## TlLuSe2 [R-3m, rhombohedral], (10-14) surface plane, terminated by Se over TlLu
r²SCAN+rVV10 results
theoretical Eg(surface): 1.20 eV

## juangodoyite Na2Cu(CO3)2 [P21/c], (100) surface, ending in NaO over O
r2SCAN meta-GGA results
theoretical Eg(surface): 1.32 eV

## PbTiO3 [P2/c, monoclinic], (100) surface plane, terminated by a half layer of Pb over O
r2SCAN meta-GGA results
theoretical Eg(surface): 3.14 eV

## Ba2CaV2O8 [R-3m, rhombohedral], (01-12) surface plane, terminated by O over Ba
r2SCAN meta-GGA results
theoretical Eg(surface): 3.02 eV